With DFT (r2SCAN), we obtain for CaAs2 [P2_1/m, #11] (temp. 300 K) a median mean free path (MFP) of heat-conducting phonons of 17 nm, a median group speed of heat-conducting phonon modes of 2.2 km/s and a median phonon scattering time for heat-carrying modes of 7.1 ps.